DFT results

compound & space group & method & theoretical bandgap energy [eV] & experiment \\
\hline
ZnO & P42/mnm & revPBE+D3(BJ) & 0.9 & ZnO (P63mc): band gap = 3.34 eV \\